When cubic Sc6Al2N [Fm-3m, no. 225] is calculated with r²SCAN, the shear modulus μ is 55 GPa and the Young's modulus of elasticity is 134 GPa.

We ran r²SCAN on trigonal Hf6C [P-31m, no. 162] and found that its shear modulus μ is 76 GPa and its Young's modulus of elasticity is 189 GPa.

We ran r²SCAN on monoclinic Ag6ZnIn3 [P2_1/m, no. 11] and found that its shear modulus μ is 25 GPa and its Young's modulus of elasticity is 67 GPa.

We ran r²SCAN on sulvanite-type Cu3TaSe4 [P-43m, no. 215] and found that its shear modulus μ is 24 GPa and its Young's modulus of elasticity is 60 GPa.

We ran r²SCAN on tetragonal Cu8Si [I4/mmm, no. 139] and found that its shear modulus μ is 53 GPa and its Young's modulus of elasticity is 144 GPa.

When trigonal Mg2Ga2Te2S3 [P-3m1, no. 164] is calculated with r2SCAN+rVV10, the shear modulus μ is 23 GPa and the Young's modulus of elasticity is 57 GPa.

When orthorhombic (NF4)(BF4) [Pbcm, no. 57] is calculated with r2SCAN+rVV10, the shear modulus μ is 9 GPa and the Young's modulus of elasticity is 23 GPa.

We ran GGA-PBEsol on HfZr3N4 [R-3m] and found that its shear modulus μ is 162 GPa and its Young's modulus of elasticity is 406 GPa.

When orthorhombic SrLa3Te4 [Cmmm, no. 65] is calculated with r2SCAN+rVV10, the shear modulus μ is 27 GPa and the Young's modulus of elasticity is 70 GPa.

We ran r²SCAN on rhombohedral Mg8Au6Zn [R-3, no. 148] and found that its shear modulus μ is 28 GPa and its Young's modulus of elasticity is 74 GPa.

We ran r²SCAN on cubic RuIr7 [Fm-3m, no. 225] and found that its shear modulus μ is 242 GPa and its Young's modulus of elasticity is 598 GPa.

We ran r²SCAN on monoclinic Sc2Hf3BN4 [C2/m, no. 12] and found that its shear modulus μ is 179 GPa and its Young's modulus of elasticity is 425 GPa.

When cubic VW3 [Fm-3m, no. 225] is calculated with r²SCAN, the shear modulus μ is 125 GPa and the Young's modulus of elasticity is 327 GPa.

When monoclinic ordered Mn3Ge0.5Si0.5 [C2/m, no. 12] is calculated with r²SCAN, the shear modulus μ is 65 GPa and the Young's modulus of elasticity is 153 GPa.

When tetragonal Cu15Mg8Ge8TaTe32 [I-4, no. 82] is calculated with r2SCAN+rVV10, the shear modulus μ is 19 GPa and the Young's modulus of elasticity is 50 GPa.

We ran r2SCAN+rVV10 on rhombohedral NaBiSe2 [R-3m, no. 166] and found that its shear modulus μ is 25 GPa and its Young's modulus of elasticity is 63 GPa.

When Ti2V2SiC3 [P63/mmc] is calculated with r²SCAN, the shear modulus μ is 150 GPa and the Young's modulus of elasticity is 370 GPa.

We ran r2SCAN+rVV10 on monoclinic Hg2ZnTe3 [Cc, no. 9] and found that its shear modulus μ is 17 GPa and its Young's modulus of elasticity is 44 GPa.

We ran r2SCAN+rVV10 on tetragonal TiSn2O6 [P4_2/mnm, no. 136] and found that its shear modulus μ is 104 GPa and its Young's modulus of elasticity is 270 GPa.

We ran r2SCAN+rVV10 on hexagonal SrMg3In2 [P6/mmm, no. 191] and found that its shear modulus μ is 23 GPa and its Young's modulus of elasticity is 57 GPa.

We ran r2SCAN+rVV10 on triclinic Ag2W2O7 [P-1, no. 2] and found that its shear modulus μ is 28 GPa and its Young's modulus of elasticity is 74 GPa.

We ran r²SCAN on SrAu10Zn2 [Fmmm] and found that its shear modulus μ is 17 GPa and its Young's modulus of elasticity is 49 GPa.

When Sb3SeS3 [P-1] is calculated with r2SCAN+D4, the shear modulus μ is 9 GPa and the Young's modulus of elasticity is 22 GPa.

When 3R-Ta2CS2 is calculated with r2SCAN+D4, the shear modulus μ is 44 GPa and the Young's modulus of elasticity is 110 GPa.